Computed values

Formula	System	Method	Remark	Core-level Ga 2p3/2 binding energy (from the vacuum level of the adsorbate-free surface, calibrated to one measured line) [eV]
amorphous InGaZnO4 with 6.9 OH per nm²	surface Ga atom (bonded to 5 O; 4.4 Å below the adsorbate-free surface's top heavy atom) beside intact adsorbed Si2Cl6, coverage 0.86 per nm²	r2SCAN ΔSCF on r2SCAN+rVV10 geometries	its lab check passed, but had no case like this; one small patch, and a learned potential made the glass; the surface is metastable, as it has a lower form; its calibration, in a metal, may not carry over; at best metastable, as a reacted form is lower; a bond of the surface opens	1121.67
amorphous Al2O3 bearing 7.2 OH groups per square nanometer	Ga atom (bonded to 3 Cl, and to O of the surface) of intact adsorbed GaCl3, coverage 0.90 per nm²	HSE06 ΔSCF on r2SCAN+rVV10 geometries	its lab check passed, but had no case like this; one small patch, and a learned potential made the glass; the surface is metastable, as it has a lower form; its calibration, in a metal, may not carry over; a bond of the surface opens	1123.67
bare, unpassivated (10-10) GaN	surface Ga atom (bonded to 3 N, and to O of the adsorbate; 0.1 Å above the adsorbate-free surface's top heavy atom) beside reacted EtOH (split into C2H5O (on Ga) and H (on N)), coverage 1.01 per nm²	HSE06 ΔSCF on r2SCAN+rVV10 geometries	its lab check passed, but had no case like this; its calibration, in a metal, may not carry over; other products may be lower	1121.73
amorphous SiO2 bearing 4.1 OH groups per square nanometer	Ga atom (in CH3Ga; bonded to C, and to 2 O of the surface) of the adsorbed product of the step O-H* + O-GaMe2* → (O)2GaMe* + CH4 (earlier: GaMe3 binds at O-H and loses Me as CH4), coverage 0.69 per nm²	r2SCAN ΔSCF on r2SCAN+rVV10 geometries	its lab check passed, but had no case like this; one small patch, and a learned potential made the glass; the surface is metastable, as it has a lower form; its calibration, in a metal, may not carry over; the product may have lower forms	1124.26
2×1-reconstructed Si(100) slab with both atoms of every dimer singly H-terminated	Ga atom (in Cl3Ga; bonded to 3 Cl, and to Si of the surface) of reacted GaCl3 (inserted into a surface Si-Si bond), coverage 0.85 per nm²	r2SCAN ΔSCF on r2SCAN+rVV10 geometries	its lab check passed, but had no case like this; its calibration, in a metal, may not carry over; other products may be lower	1122.47